First-principles data

Q: What does r²SCAN+rVV10//rev-vdW-DF2 give for the reaction COH* → CO* + H* on Mo(110) (remark: the same calculation in rev-vdW-DF2 missed its lab check)?
A: The activation barrier from the adsorbed reactant is 0.94 eV.

Q: What does RPBE//rev-vdW-DF2 give for Ru(tmm)(CO)3* dissociation to Ru(CO)3* + tmm* on the (0001) facet of ruthenium (tmm: trimethylenemethane) (remark: DFT didn't follow the whole path)?
A: The activation barrier from the adsorbed reactant is 0.68 eV and the energy of the transition state relative to the gas-phase reactant is -0.39 eV.